DFT results

r²SCAN run on Ga8PAs5Sb2 (Pmm2), Ge substituting for As (site 2 of 3), 1 in 10 finished: substitution energy = 1.3 eV